Computed values

Ti₂LiO₄ spinel, metal: Li; r2SCAN; reduction limit V_red (vs. Li): 1.26 V; Li capacity of the first reduction step: 161 mAh/g; upper limit of the electrochemical stability window vs. Li: 1.75 V; specific capacity for lithium removal in the first oxidation step: 161 mAh/g